| Crystal | Space group | Case | Theory | m_h* (harmonic average over directions) [m_0] |
|---|---|---|---|---|
| BaGe₃Te₄ | Pm | ε_biax = +0.75% in the (100) plane | GLLB-SC | 0.473 |